First-principles data

Q: What does ωB97M-V/SMD//B3LYP-D4 give for the third intermediate in the aqueous cleavage of the B-N bond of B(OH)2-NHB(NH2)2 (a cluster model of boron nitride) by F⁻ (3 further explicit waters, etchant at 1 mol/L, associative path; at this point: adduct)?
A: The Wiberg bond order between the central B and the leaving N is 0.52, the q_IAO(central B) is 0.89 e, the IAO partial charge of the leaving nitrogen atom is -0.73 e and the Wiberg bond order of the new B–F bond is 0.66.

Q: What does ωB97M-V/SMD//B3LYP-D4 give for the second intermediate in the aqueous cleavage of the B-N bond of B(OH)2-NHBH2 (a cluster model of boron nitride) by H3PO4 (3 further explicit waters, etchant at 1 mol/L, associative path; at this point: adduct)?
A: The Wiberg bond order between the central B and the leaving N is 0.83, the q_IAO(central B) is 0.85 e and the IAO partial charge of the leaving nitrogen atom is -0.80 e.

Q: What does ωB97M-V/SMD//B3LYP-D4 give for the first intermediate in the aqueous cleavage of the B-N bond of B(OH)2-NHSiH3 (a cluster model of SiBN) by F⁻ (3 further explicit waters, etchant at 1 mol/L, associative path; at this point: adduct)?
A: The Wiberg bond order between the central B and the leaving N is 0.81, the q_IAO(central B) is 0.89 e, the IAO partial charge of the leaving nitrogen atom is -1.04 e and the Wiberg bond order of the new B–F bond is 0.66.

Task: estimate the ωB97M-V/SMD//B3LYP-D4 result for the first transition state in the aqueous cleavage of the B-N bond of B(OH)2-NHB(NH2)2 (a cluster model of boron nitride) by HF2⁻ (3 further explicit waters, etchant at 1 mol/L, associative path; at this point: B-F forms).
Answer: Wiberg bond order between the central B and the leaving N 0.85, q_IAO(central B) 0.88 e, IAO partial charge of the leaving nitrogen atom -0.86 e and Wiberg index of the developing B···F bond 0.26

Q: What does ωB97M-V/SMD//B3LYP-D4 give for the first transition state in the aqueous cleavage of the B-N bond of B(OH)2-NHBH2 (a cluster model of boron nitride) by water (3 further explicit waters, in pure water, associative path; at this point: B-O forms)?
A: The Wiberg bond order between the central B and the leaving N is 0.84, the q_IAO(central B) is 0.87 e, the IAO partial charge of the leaving nitrogen atom is -0.81 e and the Wiberg index of the developing B···O bond is 0.35.